Within r²SCAN (VASP), O<sub>2</sub> on an Os monolayer on W(110) under -3% strain with 3/4 ML of preadsorbed O is found to have an E<sub>a</sub> for O<sub>2</sub> dissociation of 0.00 eV, an energy change on dissociative chemisorption of O<sub>2</sub> of -4.01 eV and a work function of the surface before the arrival of O<sub>2</sub> of 6.04 eV.
the Σ3(111) GB in Mo with a vacancy at its large-volume site was studied in r2SCAN meta-GGA, where its average segregation energy per defect equals -3.01 eV and its excess volume per unit area equals 0.274 Å.
a substitutional boron impurity at the a-Ti<sub>0.33</sub>(Si,Ge)0.67-on-Si<sub>0.5</sub>Ge<sub>0.5</sub> contact (sample 4, atomic plane 4, Si site 1, first shell of 1 Ge and 3 Si) was studied in PET-MAD (a learned potential, unrelaxed), where its energy change on segregation from the bulk equals -0.0703 eV.
Within ωB97M-V (Psi4, def2-TZVPD), the SnCl(SH) insertion step at the H<sub>3</sub>Sn–OH bond is found to have an entrance-channel well depth of 85.64 kJ/mol, an E(TS) − E(separated reactants) for insertion of 15.44 kJ/mol and a reaction energy ΔE of -47.94 kJ/mol.
the Si⁰–Si¹⁺–O migration step of silicon at the boundary between (111)-oriented silicon and SiO<sub>2</sub> (structural model A, entry 18, 2.39 Å Si–Si separation, 135° Si–O–Si angle) with the structure strained by -2.0% was studied in HSE06 (VASP, on relaxed structures, arrangements: 3, test path: True), where its ΔE<sub>f</sub> referenced to the same atom in the Si crystal equals 3.55 eV and its E<sub>m</sub> equals 0.349 eV.
the Rh Σ27(115) GB with interstitial H at site 2 and P substituting for Rh at the compressed site was studied in r²SCAN (our DFT code, on a learned potential's structure, mesh ang: 32), where its average segregation energy per defect equals -0.392 eV.
Within PET-MAD (a learned potential, unrelaxed), arsenic replacing silicon at site 3 (surrounded by 4 Ti and 3 Si) in atomic plane 1 of sample 2 of an amorphous Ti<sub>0.62</sub>Si<sub>0.38</sub> contact on silicon is found to have an energy change on segregation from the bulk of -0.0947 eV.
Within LDA (SIESTA, unrelaxed, basis: double-ζ polarised, mesh ang: 28, transmission mesh ang: 130), the Ru(11-21) GB is found to have a specific grain boundary resistance of 0.3923 fΩ m².
O adsorbed on monolayer Os on Au(111) was studied in PET-MAD (a learned potential), where its energy of adsorption of oxygen at 1/4 ML surface coverage equals -5.43 eV, its differential O adsorption energy from 1/4 to 1/2 ML equals -4.00 eV, its energy of adsorption of additional oxygen from 1/2 up to 1 monolayer coverage equals -3.04 eV and its perpendicular stretch frequency ν<sub>⊥</sub> of O adatoms at 1/4 ML equals 349 cm^-1.
a Σ19(116) grain boundary in Ir with its tight atom taken out was studied in PET-MAD (a learned potential), where its average segregation energy per defect equals -1.35 eV, its specific grain-boundary energy equals 1.63 J/m² and its excess volume per unit area equals 0.305 Å.
O hopping along Si⁰-Si²⁺-O at a Si(001)/SiO2 interface, model B (entry 31: Si-Si 2.34 Å, Si-O-Si 143°) at +4.0% strain was studied in HSE06 hybrid DFT, where its energy difference for the hop (final minus initial) equals 4.97 eV and its E<sub>m</sub> equals 5.47 eV.
Within r2SCAN meta-GGA, the Ru (11-23) grain boundary with B at interstitial site 1 is found to have an average segregation energy per defect of -2.26 eV, a specific grain-boundary energy of 0.557 J/m², an excess volume per unit area of 0.447 Å and a specific grain boundary resistance of 0.6893 fΩ m².
Within r²SCAN (VASP, relaxed), P for Si in the film (site 1, with 2 Ge and 2 Si as neighbours) at a contact of amorphous Ti0.50(Si,Ge)0.50 on Si0.5Ge0.5, sample 11 is found to have an energy change on segregation from the bulk of -1.02 eV, an electron barrier height shift of -0.112 eV and a volume change on adding the dopant of -1.15 Å^3.
substitutional Sn on Si site 3 of plane 3, with 4 Si nearest neighbors, in sample 2 of an amorphous Co<sub>0.50</sub>Si<sub>0.50</sub> contact to Si was studied in r2SCAN meta-GGA, where its volume change on adding the dopant equals 7.16 Å^3, its residual ΔE after dopant removal equals -4e-05 eV and its abs(ΔV) remaining after removal of the dopant equals 0.0055 Å^3.
Within PET-MAD (a learned potential), O hopping along C(for Si⁴⁺)-O-Si⁴⁺ in amorphous SiO2, model A (across 1: Si-O-Si 119°) is found to have an energy difference for the hop (final minus initial) of 6.1e-05 eV and an E<sub>m</sub> of 1.28 eV.
Within a tunnelling model on HSE06 + spin-orbit coupling, P for Si in plane 2 (site 2, with 1 Zr and 4 Si as neighbours) at a contact of amorphous Zr0.50Si0.50 on Si, sample 2 is found to have a log10(ρc [Ω·cm²]) of -9.14.